Compound & Space group & System & Functional & Remark & Result \\
\hline
cubic MgRuCoGe & No. 216 & (110) face, 18.8 Å film & r2SCAN & - & workfunction 4.3 eV \\
Sc2Au3In & P-3m1 & (10-10) surface, 8.2 Å film & r2SCAN & - & nearest-neighbor distance averaged over all atoms 2.786 Å; film thickness t from the outermost nuclear positions 6.500 Å; minimum nearest-neighbour distance 2.712 Å \\
orthorhombic La$_{2}$CN$_{3}$Cl & No. 65 & neutral C self-interstitial, 28-atom cell & HLE16 & doubtful & theoretical widest gap in the density of states around E$_{F}$ 0.881 eV \\
orthorhombic AgCoF$_{4}$ & No. 65 & - & mTASK & not the ground state & max. atomic spin moment m$_{s}$ 3.277 μB \\